Calculated properties

compound & space group & functional & remark & formation energy from the elements [eV atom⁻¹] \\
\hline
ordered Mg0.5Cd0.5GeP2 & I-4 & PET-OMAD-S (machine-learned potential) & - & -0.20 \\
indium aluminum nitride (In5AlN6) & Cmmm & r²SCAN+D3(BJ)-ATM & - & -0.13 \\
calcium cadmium vanadium oxide (CaCdVO4) & Cm & DFT-LDA & doubtful: it includes the strain energy of another functional's geometry & -2.23 \\
Hg2Zn2Se3Te & Cm & r²SCAN+rVV10 & - & -0.45 \\
KLaTe2 & R-3m & HSE & doubtful: it includes the strain energy of another functional's geometry & -1.71 \\
lead hafnium oxide (Pb6HfO8) & Fm-3m & DFT-LDA & - & -1.71 \\
gold silver bromide (AuAgBr6) & R-3 & GGA-PBEsol & - & -0.22 \\
Ga4NP2Sb & Pmm2 & r²SCAN & - & -0.20 \\
chromium boride (CrB3) & R-3m & optB88-vdW & - & -0.26 \\
intermetallic RuCu2Al3 & P4/mmm & r²SCAN & - & -0.47 \\
ordered Zn2Si0.5Ge0.5O4 & F-43m & GGA-PBEsol & - & -1.77 \\
La8SeO3 & Cm & DFT-LDA & doubtful: it includes the strain energy of another functional's geometry & -1.61 \\
yttrium nickel silicide (YNi4Si) & Cmmm & GGA-PBEsol & - & -0.64 \\
intermetallic Pt4Zn6LiAu & I4/mmm & AM05 & doubtful: it includes the strain energy of another functional's geometry & -0.48 \\
KBC & P-6m2 & PET-OMat-S (machine-learned potential) & - & 0.24 \\
ordered SnSSe0.5Te0.5 & P3m1 & vdW-DF3-opt2 & - & -0.33 \\
ordered In0.25Al0.75P0.75As0.25 & P3m1 & DFT-LDA & - & -0.47 \\
Cu2ZnSnS2TeSe & Cm & r²SCAN & - & -0.45 \\
scandium hafnium telluride (Sc2HfTe4) & Cmmm & r²SCAN+SOC & - & -1.21 \\
ordered BeZn1.5Cd0.5Se0.5S1.5Te & P1 & HSE & - & -0.76 \\
In2S2Te & Immm & revTPSS & doubtful: it includes the strain energy of another functional's geometry & -0.37 \\
AlSbO4 & P21/c & r²SCAN & - & -2.30 \\
intermetallic SrMgGa2 & Fm-3m & r²SCAN & - & -0.27 \\
tungsten niobium carbide (WNb2C3) & Cm & BEEF-vdW & doubtful: it includes the strain energy of another functional's geometry & -0.17 \\